Calculations on Be1 Cd1 P4 Sn2 (space group No. 82) with DFT-r2SCAN yield an electronic contribution to the dielectric constant from r2SCAN of 10.28.
With DFT-r2SCAN, we obtain for Al1 As1 Cd1 Se1 (space group No. 160) an electronic contribution to the dielectric constant from r2SCAN of 7.42.
Calculations on Ga2 O6 Sr3 (space group No. 12) with DFT-r2SCAN yield an electronic contribution to the dielectric constant from r2SCAN of 3.62.
With DFT-r2SCAN, we obtain for Al2 S3 (space group No. 9) an electronic contribution to the dielectric constant from r2SCAN of 4.51.
With DFT-r2SCAN, we obtain for B1 Ga1 P2 (space group No. 122) an electronic contribution to the dielectric constant from r2SCAN of 9.89.
Calculations on Mg1 O6 Sr2 Te1 (space group No. 12) with DFT-r2SCAN yield an electronic contribution to the dielectric constant from r2SCAN of 3.46.
With DFT-r2SCAN, we obtain for Al2 Ga1 Te3 (space group No. 12) an electronic contribution to the dielectric constant from r2SCAN of 7.47.
Calculations on I-Cu₂MoS₄ (space group No. 121) with DFT-r2SCAN yield an electronic contribution to the dielectric constant from r2SCAN of 6.88.
With DFT-r2SCAN, we obtain for In1 Si1 Te3 (space group No. 162) an electronic contribution to the dielectric constant from r2SCAN of 11.01.
Calculations on kotoite (Mg₃(BO₃)₂) with DFT-r2SCAN yield an electronic contribution to the dielectric constant from r2SCAN of 2.75.
With DFT-r2SCAN, we obtain for As1 Cd1 Cl1 O2 (space group No. 11) an electronic contribution to the dielectric constant from r2SCAN of 4.14.
With DFT-r2SCAN, we obtain for Ba1 F6 Hf1 (space group No. 67) an electronic contribution to the dielectric constant from r2SCAN of 2.41.